Simulation summary

bare W(110), full inhibitor layer of hexamethyldisilazane (bound by SiMe3(NHSiMe3) → Si2C6H18N* + ½ H2), 1.48 nm² cell, 2.0 molecules per nm² by r²SCAN+rVV10 (remark: this method missed its lab check on layers' densities and losses; a molecule has in effect broken; other bonds change too) → re-adsorption reaction energy of the least strongly bound molecule -1.25 eV